DFT-HSE06 run on LuAgO [P4/nmm] finished: calculated band gap = 0.00 eV
rVV10 run on Ge3Te4 [R-3m], on the lattice of Sn3Te4 finished: calculated band gap = 0.00 eV
DFT-HSE06 run on Cd3HgSeTe3 [R3m] finished: calculated band gap = 0.82 eV
HSEsol+SOC run on CsIn2 [Imma] finished: calculated band gap = 0.00 eV